* CdMg$_2$Se$_2$Te (Cmc2$_1$, orthorhombic), uniaxial strain ∥ [100]: -3%: WC computed E$_g$ (direct) 1.739 eV